First-principles data

With r2SCAN, we obtain for a (013)-oriented surface of Rh1 Si1 Zr1 (Pnma, No. 62) a surface energy of 2.16 J m⁻².
Calculations on ordered Hg₀.₂₅Zn₀.₇₅Te (Pmn2₁, No. 31) with r2SCAN yield a bulk modulus B of 47 GPa.
With r2SCAN, we obtain for a (031)-oriented surface of cementite-type Pd₃P a vacuum work function of 4.90 eV.
With r²SCAN+rVV10, we obtain for PbTeO3 (P21/m) a magnetization M of 0.00 μB per atom.
Calculations on the (10-10) surface of Li2Pd3Pb3 (P63/mcm) with the study of adsorption in BEEF-vdW (on RPBE's structures) yield a BEEF-vdW ensemble uncertainty in the H adsorption energy of 0.12 eV, a Bayesian error estimate for the CO adsorption energy (BEEF-vdW) of 0.15 eV and a standard deviation of E_ads(H) − E_ads(CO) over the BEEF-vdW ensemble of 0.10 eV.
Calculations on Br2 Cl1 Rb3 (P4/mmm, No. 123) with HSE06 yield a computed smallest direct gap of 5.65 eV and a computed E_gap with SO coupling of 5.47 eV.
With r2SCAN, we obtain for Au1 Cd2 Mg3 (Cmmm, No. 65) a volumetric mass density of 7.01 g/cm^3, an energy above the lowest-energy combination of other phases of 18 meV atom⁻¹, an atomisation energy per atom of 2.06 eV per atom and a DOS at the Fermi level of 0.28 per eV per atom.
Calculations on Ag_Cd in ordered Mg₀.₅Cd₀.₅SnAs₂ (I4̄, No. 82) with r²SCAN+rVV10, against HSE06's band edges yield an acceptor ionisation energy (EA − EV) of 0.09 eV and a deepest defect energy level (above the VBM or below the CBM, whichever is closer) of 0.09 eV.